Simulation summary

| formula | space group | system | theory | remark | result |
|---|---|---|---|---|---|
| reaction Mo((CH3)3CN)2Cl2(g) → Mo(s) + 2 CH3C(CH2)CH3(g) + Cl2(g) + H2(g) + N2(g) | - | - | r2SCAN+rVV10//rev-vdW-DF2 | this method missed its lab check, putting depositions too far uphill | electronic contribution to the reaction energy 5.09 eV; reaction free energy at 200 °C with each gas at 1 bar 1.88 eV; reaction free energy at 300 °C with each gas at 1 bar 1.30 eV; reaction free energy at 400 °C with each gas at 1 bar 0.72 eV |
| step MoOCl4* + Si* → MoOCl3* + SiCl* on Mo5Si3(110) with Si termination | - | - | optB88-vdW//rev-vdW-DF2 | the same calculation in rev-vdW-DF2 missed its lab check | E_act vs. separately adsorbed reactants 0.88 eV |
| the reaction Ir(Me-amd)* → Ir(CH3NC(CH3)NCH2)* + H* on Ir(111) | - | Me-amd: N,N'-dimethylacetamidinate | rev-vdW-DF2 | - | length of the breaking C-H bond in the transition state 1.43 Å; magnitude of the imaginary vibrational wavenumber at the saddle point, slab kept rigid 701 cm^-1; net atomic Bader charges summed over the adsorbate in the transition state -0.04 e; change in forward activation energy on including zero-point energy -0.12 eV |
| molecular N2 trapped interstitially in an amorphous In/Ga/Zn oxide, In:Ga:Zn = 3:1:2 | - | cavity-adjacent site, molecular η¹-N2 when q = 0, terminal N not metal-coordinated, bound N at r(In–N) = 2.47 Å, E_C − E_F = 0, relative to N2(g) | HSE06 (relaxed in HSE06) | a learned potential made the glass; not checked against measurements; without dispersion; one site in one model | formation energy in charge state 0 2.39 eV |
| dissociation step *CH3C(C)C(CC)CHCHCC → *CCCHCHCCC + *CH3CC on the (0001) facet of Ru | - | - | harmonic transition-state theory on RPBE//rev-vdW-DF2 | - | log10 of the rate constant of the forward reaction in s⁻¹ at 200 °C 4.7; log10 of the rate constant of the forward reaction in s⁻¹ at 300 °C 6.2; log10 of the rate constant of the forward reaction in s⁻¹ at 400 °C 7.4; log10 of the reverse reaction rate per site in s⁻¹ at unit coverages and 300 °C 3.4 |
| wurtzite GaN with Lu on 16.7% of the cation sites | - | (0001) film at -2% biaxial strain, one quasi-random Ga40Lu8N48 cell | r²SCAN | not checked against measurements | v_L along c at constant D 6.92 km/s |
| 180° polarization domain wall on the (010) plane of orthorhombic HfO2 (space group No. 29, Pca2_1) | - | with the tetragonal pattern reversed and the polar layers in register, which is locally Pbca, strained across the polar axis by +1.5% along a and 0% along b | HSE06 on r2SCAN+rVV10 geometries | not checked against measurements | wall energy 4.7 mJ/m²; domain-wall migration barrier for a one-step shift of the whole wall, with O staying in its cation tetrahedron 627.2 mJ/m² |
| the gas-phase dissociation ScCl3(OH2)⁻ → ScCl3⁻ + H2O | - | - | ωB97M-V//ωB97X-D3(BJ) | not checked against measurements | reaction energy for dissociation at 0 K 0.40 eV |
| α-Al2O3(0001) (initially bare) at a coverage of 10.2 HCl/nm² | - | removal of one surface atom as H2O(g), in-plane supercell area: 1.37 nm2 | r2SCAN+rVV10 | not checked against measurements; a rebuilt layer, which a real surface needn't reach; an upper bound | energy required for removal at the least strongly held site found, any ligands being taken from the surface 1.98 eV |
| AlCu3 | Pmmn | stoichiometric composition, lattice parameter a smaller than b | RPBE + transition-state theory with r2SCAN vibrations | the same calculation in r2SCAN missed its lab check on diffusion in compounds; leaves out a mechanism that could be faster; a lower path may exist | diffusion activation energy Q of Cu along [100] for net transport, not tracer diffusion, at 300 °C 1.62 eV; log₁₀ of the a-axis Cu diffusivity for net mass transport (not the tracer diffusivity) in cm²/s at 100 °C -23.3; log₁₀ of the a-axis Cu diffusivity for net mass transport (not the tracer diffusivity) in cm²/s at 300 °C -15.7; log₁₀ of the a-axis Cu diffusivity for net mass transport (not the tracer diffusivity) in cm²/s at 400 °C -13.6 |
| a-HfO2-coated a-SiO2 | - | Hf atom (bonded to 6 O at 1.95 to 2.36 Å and 1 F at 2.09 Å; bonded to the added F; 1.4 Å into the amorphous HfO2 from the interface) at an O vacancy with added F (charge -1; 1.6 Å into the amorphous HfO2 from the interface) in a stack | HSE06 ΔSCF | atoms' shifts narrowly missed their lab check; one small model of the interface; includes a wider rearrangement of the stack; atoms move off their sites; the frozen core made Hf's shifts 21% too large in test molecules | XPS binding-energy shift of Hf 4f from the same atom's defect-free value 0.02 eV |
| the gas-phase dissociative ionization e⁻ + BrCN → CBr + N⁺ + 2 e⁻ | - | parent molecule: cyanogen bromide | PBE0-D3(BJ)//ωB97X-D3(BJ) | - | 0 K thermochemical limit for the reaction 22.70 eV |
| ferroelectric TaLiO3 | - | Ru_{i} center | r2SCAN with HSE06 band edges | a lower state may be missing; less sure for a partly filled d or f shell; an unsure finite-size correction; the host's gap is unsure | charge-state transition level (+5/+4) referenced to the VBM 1.68 eV; charge-state transition level (+5/+4) under the CBM 3.76 eV; charge-state transition level (+4/+3) referenced to the VBM 2.41 eV; charge-state transition level (+4/+3) under the CBM 3.03 eV |
| the gas-phase ion-pair formation e⁻ + Zr(OtBu)4 → Zr(OtBu)3⁺ + OtBu⁻ + e⁻ | - | - | ωB97M-V//ωB97X-D3(BJ) | not checked against measurements | 0 K thermochemical limit for the reaction 8.81 eV |
| the gas-phase dissociation AuCl3 → AuCl2 + Cl | - | - | ωB97M-V//ωB97X-D3(BJ) | not checked against measurements | dissociation energy at 0 K 1.30 eV |
| clean GaN(10-10) | - | band of the bend of NH bonded to three Ga (2 modes per cell) at the reacting site after the step H2O(g) → OH* + H* (at two bonded surface atoms (bare Ga and bare N)), slab model with a cell area of 1.3 nm² | r2SCAN+rVV10 | the product may have lower forms | intensity-weighted band centre (harmonic) 940 cm^-1; harmonic wavenumber ν̃ of the deuterated analogue (D instead of H) 735 cm^-1 |
| β-Si3N4(0001) termination carrying 6.0 NH2 + 6.0 NH per nm² | - | B atom (in BCl2H5HfN3; bonded to 2 N and 2 Cl) of the adsorbed product of the step Hf-N-H* + BCl3 → Hf-N-BCl2* + HCl (earlier: HfCl4 binds at N-H and loses Cl as HCl, then NH3 replaces the grafted group's Cl with NH2, releasing HCl (three times)), adsorbed at an areal density of 0.67/nm² | r2SCAN ΔSCF on r2SCAN+rVV10 geometries | not checked against measurements; the product may have lower forms | boron 1s core-electron binding energy shift (ΔCEBE) from B bonded to 3 Cl in gaseous BCl3 -5.05 eV; B 1s BE shift, initial-state part (reference: B bonded to 3 Cl in gas-phase BCl3) -3.82 eV; final-state component ΔE_final of the B 1s shift from B bonded to 3 Cl in BCl3 gas -1.23 eV |
| H:Ge(001)-2×1 with one Ga atom paired with the first atom in its dimer | - | reaction H* + H* → H2(g) (recombinative desorption) at neighbouring atoms of two dimers in one row (Ge-H and Ge-H), bare Ga (no H), cell area 2.56 nm² | transition-state theory on rev-vdW-DF2//r2SCAN+rVV10 | r2SCAN+rVV10 missed its lab check on barriers | log₁₀ of the first-order rate constant for barrier crossing at 300 °C, in s⁻¹ 2.2; log₁₀ of the first-order rate constant for barrier crossing at 400 °C, in s⁻¹ 3.8; log₁₀ of the first-order rate constant for barrier crossing at 500 °C, in s⁻¹ 5.1 |
| zincblende Ge0.5Si0.5 | - | Gd_{Si} center, chemical potentials referenced to the elemental phases | r2SCAN with HSE06 band edges | not converged with the cell's size; the guest's 4f shell is frozen; not checked against measurements | formation energy for E_F in the middle of the band gap 1.81 eV; stable charge state q at midgap E_F -1 e |
| gas-phase dissociative ionization e⁻ + isoprene → CH2CHCCH2⁺ + CH3 + 2 e⁻ | - | parent molecule: 2-methyl-1,3-butadiene | ωB97M-V//ωB97X-D3(BJ) | - | 0 K thermochemical limit for the reaction 11.23 eV |
| α-quartz SiO2 | - | Hg_{Si} center, total magnetic moment 1 μB for q = -1 and 0 μB for q = -2, metastable configuration at q = -1 | DD-r2SCAN | such values missed their lab check | vertical transition energy for radiative electron capture, initial charge state -1 3.45 eV; E_abs for electron photoemission to the conduction band from q = -2 (vertical) 6.52 eV; vertical emission energy for radiative hole capture at charge state -2 4.06 eV; vertical optical transition energy for hole ionization at q = -1 7.13 eV |
| a-In–Ga–Zn–O with cation ratio In:Ga:Zn = 1:3:6 | - | O atom (bonded to 4 Zn; 3.66 Å from the defect) at an O vacancy holding one H (charge -1; as H on metal; the missing O was bonded to 2 Ga and 2 Zn; nearest metals Ga at 1.8 Å, Ga at 2.2 Å, Zn at 2.4 Å, Zn at 2.6 Å and Zn at 2.9 Å) | r²SCAN | not checked against measurements; a learned potential made the glass; metals trap two of the electrons, and in HSE06 such forms are almost never as stable as charge +1; without the cell's charged background, about 0.2 eV higher per unit of positive charge; with the core hole its sign may differ | initial-state oxygen 1s core-electron binding energy minus its mean value in the film without defects -0.15 eV; initial-state O 1s core-level shift (CLS) from the same atom's binding energy in the pristine structure -0.29 eV |
| electron-impact ion-pair formation from gas-phase ZrF3(OH) giving ZrF2(OH)⁺ and F⁻ | - | - | B2GP-PLYP-D3(BJ)//ωB97X-D3(BJ) | not checked against measurements | 0 K thermochemical limit for the reaction 10.70 eV |
| the first transition state in the aqueous cleavage of the Si-H bond of SiH(SiH3)2-H (a cluster model of silicon) by F⁻ | - | 1 further explicit water, etchant at 1 mol/L, associative path; at this point: Si-F forms | B3LYP-D4/C-PCM | - | Si–H_LG distance (LG: leaving group) 1.486 Å; imag. freq. (abs. value) 97 cm^-1; forming Si–F bond distance 2.220 Å; angle between the incoming and leaving groups at the reaction center 82 deg |
| bare MgO(100) | - | etch step F2(g) → F (on 1 Mg and 1 O) + F (on 1 Mg) (F2 breaking its F-F bond), 1.41 nm² cell | r2SCAN+rVV10 | not checked against measurements; no saddle was found | forward barrier from the starting geometry of the path 0.00 eV |
| SiO2/Si(110) | - | O atom (bonded to 2 Si at 1.64 to 1.66 Å with an angle of 130°; 2.5 Å from the defect's centre; 0.9 Å into the amorphous SiO2 from the interface) at interstitial H (charge +1; 1.2 Å into the Si from the interface) in a stack | r2SCAN ΔSCF on HSE06 geometries | atoms' shifts narrowly missed their lab check; one small model of the interface; includes a wider rearrangement of the stack | XPS binding-energy shift of O 1s from the same atom's defect-free value 0.94 eV |
| gas-phase reaction IO⁻ → O⁻ + I | - | - | ωB97M-V//ωB97X-D3(BJ) | not checked against measurements | reaction energy for dissociation at 0 K 3.01 eV |
| a-InGaZnO4 obtained at a quenching rate of 270 K ps⁻¹ | - | O atom (neighbours Zn at 1.99 Å (which has 4 O), Zn at 2.03 Å (4 O), Ga at 2.09 Å (5 O), In at 2.19 Å (6 O); 3.19 Å from the defect) at an O vacancy holding two H (charge 0; as two H on metals; the missing O was bonded to 1 In, 1 Ga and 2 Zn; nearest metals Ga at 1.9 Å, Zn at 2.1 Å, Zn at 3.1 Å, In at 3.3 Å and In at 3.4 Å) | LAK ΔSCF on r2SCAN geometries | not checked against measurements; a learned potential made the glass; includes a lasting rearrangement of the glass | ΔBE(O 1s) relative to the O mean in the defect-free film 0.23 eV |
| pre-reactive complex for the oxidative addition reaction Ru(CH2CHCHCH2)(CO)2 + SiH2Cl2 → RuH(CH2CHCHCH2)(SiHCl2)(CO)2 in the gas phase | - | 2S+1 = 1 | ωB97X-D3(BJ) | - | entropy relative to the separated reactants at 298 K and 1 bar -173.3 J/(mol K); length of the additional Ru-Cl bond between the two reactants 2.55 Å; MBO(Ru–Cl) for the additional bond between reactants 1 and 2 0.35; Hirshfeld group charge Q of the atoms originating from the first reactant -0.08 e |
| gas-phase dissociative electron attachment e⁻ + Ru(EtCp)Et → RuEt⁻ + EtCp | - | - | r2SCAN-D4//ωB97X-D3(BJ) | not checked against measurements | 0 K thermochemical limit for the reaction 3.38 eV |
| anatase TiO2 with 1 Al for Ti and 1 V for Ti in 16 formula units | - | lowest arrangement found, stress-free, space group P1, the ideal anatase cell's axes a ≤ b | r2SCAN+rVV10 | not checked against measurements; the cell is polar, so this may be a frozen ferroelectric's response; includes local shifts around the defects | P_ion (formal charges) 3.8 μC cm⁻² |
| 4H-SiC | P6_3mc | B_{Si}-F_{C}, 4H polytype, charge 0, on the C site with 4 Si at 1.89 Å and the Si site with 4 C at 1.89 to 1.90 Å, atom: B with 3 C at 1.64 to 1.66 Å, part of the defect | PBEsol ΔSCF on r2SCAN geometries | such values missed their lab check, which had only other elements | ΔE_B(B 1s) relative to B_Si (q = -1) 0.82 eV |